- monoclinic Sr2RuPbO6 (No. 12): PBE Ru–neighbour distance averaged over the 6 closest atoms 2.053 Å, Pb–neighbour distance averaged over the 6 closest atoms 2.233 Å
- monoclinic IrRuSe4 (No. 14): PBEsol Ru–neighbour distance averaged over the 6 closest atoms 2.451 Å, Ir–neighbour distance averaged over the 6 closest atoms 2.481 Å